Calculated properties

| Compound | Symmetry | Functional | Result |
|---|---|---|---|
| niobium palladium phosphide (Nb<sub>5</sub>Pd<sub>4</sub>P<sub>4</sub>) | I4/m, #87 | r2SCAN | product of resistivity and electron mean free path along the least favourable axis 24.5 ×10⁻¹⁶ Ω m² |
| Zn2In2F7 | C2/m | r2SCAN | per-atom electron population of the occupied F(2p) states 5.7; F 2p-band center vs. E<sub>F</sub> (occupied states) -6.67 eV |
| LaSbO<sub>3</sub> | R3m, #160 | r2SCAN with spin–orbit coupling | band gap E<sub>g</sub> including spin-orbit coupling (r2SCAN) 3.95 eV |
| Y5Fe2Bi | I4/mcm | r2SCAN | bulk modulus 54 GPa |
| potassium holmium scandium oxide (K<sub>3</sub>Ho<sub>2</sub>ScO<sub>6</sub>) | C2/m, #12 | r2SCAN | hole eff. mass (a direction) 1.5 mₑ; hole mass along the b-axis 1.6 mₑ; out-of-plane hole effective mass (⊥ ab) 7.7 mₑ |
| Cs<sub>2</sub>PoO<sub>3</sub> | P321, #150 | HSE06 | calculated E<sub>gap</sub> 4.42 eV |
| intermetallic Y<sub>3</sub>NiSn<sub>3</sub> | C2/m, #12 | r2SCAN | product of resistivity and electron mean free path along the least favourable axis 39.1 ×10⁻¹⁶ Ω m² |
| Ag<sub>2</sub>CdSiSeS<sub>3</sub> | Cm, #8 | r2SCAN | elastic constant C<sub>46</sub> 0.1 GPa |